{"compound": "Na2CdO2", "space_group": "P21/c", "method": "r2SCAN shifted to the HSE06 gap", "refractive index at long wavelengths": 1.87, "electronic permittivity": 3.51, "refractive index at 589 nm": 2.03, "birefringence at long wavelengths": 0.119, "birefringence at 589 nm": 0.120, "onset of direct absorption at 1 per μm [eV]": 2.33}
{"compound": "InBF4", "space_group": "Pnma", "method": "r2SCAN shifted to the HSE06 gap", "refractive index at long wavelengths": 1.61, "electronic permittivity": 2.58, "refractive index at 589 nm": 1.64, "birefringence at long wavelengths": 0.007, "birefringence at 589 nm": 0.010, "Abbe number": 27}
{"compound": "Cs2FeCuH6", "space_group": "P-3m1", "method": "r2SCAN shifted to the HSE06 gap", "refractive index at long wavelengths": 1.98, "electronic permittivity": 3.91, "refractive index at 589 nm": 2.12, "birefringence at long wavelengths": 0.407, "birefringence at 589 nm": 0.624, "onset of direct absorption at 1 per μm [eV]": 2.79}
{"compound": "Ba3SrCo4O12", "space_group": "Pmm2", "method": "r2SCAN+U shifted to the HSE06 gap", "refractive index at long wavelengths": 2.33, "electronic permittivity": 5.44, "refractive index at 589 nm": 2.49, "birefringence at long wavelengths": 0.292, "birefringence at 589 nm": 0.380, "Abbe number": 9.3}
{"compound": "Rb2ScPuSe4", "space_group": "P2/m", "method": "r2SCAN+rVV10 shifted to the HSE06 gap", "refractive index at long wavelengths": 2.36, "electronic permittivity": 5.59, "refractive index at 589 nm": 2.66, "birefringence at long wavelengths": 0.237, "birefringence at 589 nm": 0.542, "onset of direct absorption at 1 per μm [eV]": 1.97}
{"compound": "KCu(SO4)2", "space_group": "C2/m", "method": "r2SCAN shifted to the HSE06 gap", "refractive index at long wavelengths": 2.07, "electronic permittivity": 4.30, "refractive index at 589 nm": 3.56, "birefringence at long wavelengths": 0.702, "birefringence at 589 nm": 3.006, "onset of direct absorption at 1 per μm [eV]": 1.94}
{"compound": "CaAl2Sb2O7", "space_group": "R32", "method": "r2SCAN shifted to the HSE06 gap", "refractive index at long wavelengths": 1.86, "electronic permittivity": 3.46, "refractive index at 589 nm": 1.91, "birefringence at long wavelengths": 0.115, "birefringence at 589 nm": 0.134, "Abbe number": 25}
{"compound": "NaPb2AcSe4", "space_group": "I4/mmm", "method": "r2SCAN+rVV10 shifted to the HSE06 gap", "refractive index at long wavelengths": 3.21, "electronic permittivity": 10.3, "refractive index at 589 nm": 4.12, "birefringence at long wavelengths": 0.067, "birefringence at 589 nm": 0.102, "onset of direct absorption at 1 per μm [eV]": 1.44}
{"compound": "Mn2VBr6", "space_group": "C2/m", "method": "r2SCAN+U+rVV10 shifted to the HSE06 gap", "refractive index at long wavelengths": 1.96, "electronic permittivity": 3.84, "refractive index at 589 nm": 2.01, "birefringence at long wavelengths": 0.057, "birefringence at 589 nm": 0.067, "Abbe number": 28}
{"compound": "SrAlVO5", "space_group": "C2/c", "method": "r2SCAN shifted to the HSE06 gap", "refractive index at long wavelengths": 1.98, "electronic permittivity": 3.90, "refractive index at 589 nm": 2.03, "birefringence at long wavelengths": 0.112, "birefringence at 589 nm": 0.128, "Abbe number": 25}
{"compound": "Ba3UN4", "space_group": "Fmm2", "method": "r2SCAN shifted to the HSE06 gap", "refractive index at long wavelengths": 2.52, "electronic permittivity": 6.33, "refractive index at 589 nm": 2.80, "birefringence at long wavelengths": 0.132, "birefringence at 589 nm": 0.130, "onset of direct absorption at 1 per μm [eV]": 2.23}
{"compound": "LiP7", "space_group": "I41/acd", "method": "r2SCAN shifted to the HSE06 gap", "refractive index at long wavelengths": 2.88, "electronic permittivity": 8.30, "refractive index at 589 nm": 3.24, "birefringence at long wavelengths": 0.284, "birefringence at 589 nm": 0.454, "onset of direct absorption at 1 per μm [eV]": 2.49}
{"compound": "CsLiCeTe3", "space_group": "P21/m", "method": "r2SCAN shifted to the HSE06 gap + spin-orbit coupling", "refractive index at long wavelengths": 2.61, "electronic permittivity": 6.79, "refractive index at 589 nm": 2.88, "birefringence at long wavelengths": 0.369, "birefringence at 589 nm": 0.365, "onset of direct absorption at 1 per μm [eV]": 1.35}
{"compound": "Ga2(TeO3)3·3H2O", "space_group": "R3c", "method": "r2SCAN shifted to the HSE06 gap", "refractive index at long wavelengths": 1.88, "electronic permittivity": 3.53, "refractive index at 589 nm": 1.92, "birefringence at long wavelengths": 0.070, "birefringence at 589 nm": 0.077, "Abbe number": 33}
{"compound": "In2Se5", "space_group": "C2/m", "method": "r2SCAN+rVV10 shifted to the HSE06 gap", "refractive index at long wavelengths": 3.14, "electronic permittivity": 9.84, "refractive index at 589 nm": 3.95, "birefringence at long wavelengths": 0.815, "birefringence at 589 nm": 1.770, "onset of direct absorption at 1 per μm [eV]": 1.92}
{"compound": "Ag2Ni(BO3)2", "space_group": "C2/m", "method": "r2SCAN+U shifted to the HSE06 gap", "refractive index at long wavelengths": 2.77, "electronic permittivity": 7.65, "refractive index at 589 nm": 2.59, "birefringence at long wavelengths": 1.497, "birefringence at 589 nm": 1.488, "onset of direct absorption at 1 per μm [eV]": 1.43}
{"compound": "BiCuTe2", "space_group": "Pnma", "method": "r2SCAN+rVV10 shifted to the HSE06 gap", "refractive index at long wavelengths": 4.23, "electronic permittivity": 17.9, "refractive index at 589 nm": 5.14, "birefringence at long wavelengths": 0.443, "birefringence at 589 nm": 0.917, "onset of direct absorption at 1 per μm [eV]": 1.21}
{"compound": "BaCa2GeBr8", "space_group": "P2/m", "method": "r2SCAN+rVV10 shifted to the HSE06 gap", "refractive index at long wavelengths": 1.92, "electronic permittivity": 3.69, "refractive index at 589 nm": 1.99, "birefringence at long wavelengths": 0.019, "birefringence at 589 nm": 0.014, "Abbe number": 19}
{"compound": "BaGd2Te4", "space_group": "Pnma", "method": "r2SCAN+rVV10 shifted to the HSE06 gap", "refractive index at long wavelengths": 2.78, "electronic permittivity": 7.71, "refractive index at 589 nm": 3.28, "birefringence at long wavelengths": 0.068, "birefringence at 589 nm": 0.142, "onset of direct absorption at 1 per μm [eV]": 1.92}
{"compound": "CsSr2NpO5", "space_group": "Immm", "method": "r2SCAN shifted to the HSE06 gap", "refractive index at long wavelengths": 1.86, "electronic permittivity": 3.47, "refractive index at 589 nm": 1.89, "birefringence at long wavelengths": 0.085, "birefringence at 589 nm": 0.090, "Abbe number": 39}
{"compound": "NaHgF3", "space_group": "P213", "method": "r2SCAN shifted to the HSE06 gap", "refractive index at long wavelengths": 1.58, "electronic permittivity": 2.51, "refractive index at 589 nm": 1.61, "Abbe number": 30, "onset of direct absorption at 1 per μm [eV]": 4.48, "theoretical onset above band gap [eV]": 1.28}
{"compound": "Cs4Ni3F10", "space_group": "Cmce", "method": "r2SCAN+U shifted to the HSE06 gap", "refractive index at long wavelengths": 1.54, "electronic permittivity": 2.38, "refractive index at 589 nm": 1.55, "birefringence at long wavelengths": 0.003, "birefringence at 589 nm": 0.003, "Abbe number": 75}
{"compound": "KBiW2O8", "space_group": "C2/c", "method": "r2SCAN shifted to the HSE06 gap", "refractive index at long wavelengths": 2.20, "electronic permittivity": 4.85, "refractive index at 589 nm": 2.28, "birefringence at long wavelengths": 0.068, "birefringence at 589 nm": 0.077, "Abbe number": 21}
{"compound": "Pb2(CO3)F2", "space_group": "Pbcn", "method": "r2SCAN shifted to the HSE06 gap", "refractive index at long wavelengths": 1.92, "electronic permittivity": 3.67, "refractive index at 589 nm": 1.96, "birefringence at long wavelengths": 0.106, "birefringence at 589 nm": 0.114, "Abbe number": 33}
{"compound": "K3Ca2NpO6", "space_group": "C2/m", "method": "r2SCAN shifted to the HSE06 gap", "refractive index at long wavelengths": 1.79, "electronic permittivity": 3.19, "refractive index at 589 nm": 1.81, "birefringence at long wavelengths": 0.055, "birefringence at 589 nm": 0.061, "Abbe number": 39}
{"compound": "MnS2", "space_group": "C2/m", "method": "r2SCAN+rVV10 shifted to the HSE06 gap", "refractive index at long wavelengths": 3.57, "electronic permittivity": 12.7, "refractive index at 589 nm": 3.85, "birefringence at long wavelengths": 0.923, "birefringence at 589 nm": 1.120, "onset of direct absorption at 1 per μm [eV]": 1.40, "observed": "MnS2 (hauerite, Pa-3): refractive index = 2.69 (at 671 nm); MnS2 (hauerite, pyrite type, Pa-3): electronic permittivity = 6.139 (infrared spectrum)"}
{"compound": "KCe(CO3)(PO4)", "space_group": "P21", "method": "r2SCAN shifted to the HSE06 gap", "refractive index at long wavelengths": 1.81, "electronic permittivity": 3.29, "refractive index at 589 nm": 1.91, "birefringence at long wavelengths": 0.206, "birefringence at 589 nm": 0.273, "Abbe number": 9.3}
{"compound": "Cs3KSb2O5", "space_group": "Cm", "method": "r2SCAN+rVV10 shifted to the HSE06 gap", "refractive index at long wavelengths": 1.83, "electronic permittivity": 3.34, "refractive index at 589 nm": 1.88, "birefringence at long wavelengths": 0.059, "birefringence at 589 nm": 0.071, "Abbe number": 21}
{"compound": "Tb3Fe5O12", "space_group": "Ia-3d", "method": "r2SCAN+U shifted to the HSE06 gap", "remark": "4f levels left out", "refractive index at long wavelengths": 2.10, "electronic permittivity": 4.41, "refractive index at 589 nm": 2.17, "Abbe number": 20, "onset of direct absorption at 1 per μm [eV]": 3.86, "theoretical onset above band gap [eV]": 0.67}
{"compound": "Y4SeS5", "space_group": "Immm", "method": "r2SCAN+rVV10 shifted to the HSE06 gap", "refractive index at long wavelengths": 2.47, "electronic permittivity": 6.09, "refractive index at 589 nm": 2.64, "birefringence at long wavelengths": 0.062, "birefringence at 589 nm": 0.130, "onset of direct absorption at 1 per μm [eV]": 2.37}
{"compound": "Ca6N3IF2", "space_group": "P-3m1", "method": "r2SCAN shifted to the HSE06 gap", "refractive index at long wavelengths": 2.13, "electronic permittivity": 4.53, "refractive index at 589 nm": 2.24, "birefringence at long wavelengths": 0.032, "birefringence at 589 nm": 0.033, "onset of direct absorption at 1 per μm [eV]": 3.05}
{"compound": "K3Mn2Cl7", "space_group": "I4/mmm", "method": "r2SCAN+U+rVV10 shifted to the HSE06 gap", "refractive index at long wavelengths": 1.69, "electronic permittivity": 2.84, "refractive index at 589 nm": 1.71, "birefringence at long wavelengths": 0.005, "birefringence at 589 nm": 0.006, "Abbe number": 40}